Calculated properties

- Ti2ON2 (P1, no. 1): r²SCAN energy separation ΔE to the next valence band 0.02 eV
- Sc2MgPd2 (P4/mbm, no. 127): r²SCAN (remark: metallic, and in good metals electrons carry most of the heat) K/μ 5.51, compressional wave velocity 4.56 km/s, shear-wave speed c_s 1.74 km/s, mean sound velocity v_m 1.98 km/s, Debye temperature T_D 220 K, κ_L,min 0.63 W/m-K
- NbNi6Sb (Pmm2, no. 25): r²SCAN niobium 4d occupation number per atom 4.4, niobium 4d band centre (filled states only, Fermi level at zero) -3.18 eV, nickel 3d occupation number per atom 8.9, nickel 3d band centre (filled states only, Fermi level at zero) -2.10 eV, antimony 5s occupation number per atom 1.5, antimony 5s band centre (filled states only, Fermi level at zero) -11.31 eV
- CaY3Pd4 (P4/mmm, no. 123): r²SCAN bare conduction-electron plasma energy E_p 5.77 eV, unscreened plasma energy (minimum over polarisation directions) 5.71 eV, energy of the lowest-lying plasmon 10.24 eV, plasmonic quality factor −ε_1/ε_2 at 633 nm 0.96, absorptance averaged over the solar spectrum in the opaque limit 38 %, fraction of daylight transmitted by a 10-nm-thick film 50 %
- FrSb2Se4 (P-1, no. 2): r2SCAN+rVV10 electric field gradient V_zz at Fr -11.8 ×10²¹ V/m², quadrupole asymmetry parameter for francium 0.28
- Sr5LaIn6 (Cmmm, no. 65): r²SCAN lightness in the CIE L*a*b* color space 83, CIELAB a* -1, CIE b* 1, C* (CIELAB color) 2
- Cs2TcI2Br4 (I4/mmm, no. 139): r2SCAN+rVV10 electron effective mass 5.70 m₀
- La2Mg4PtAu (Amm2): r²SCAN La 5d contribution to N(E_F) in states per eV per La atom 1.04, La 4f contribution to N(E_F) in states per eV per La atom 0.10, Pt 5d contribution to N(E_F) in states per eV per Pt atom 0.12, Au 5d contribution to N(E_F) in states per eV per Au atom 0.040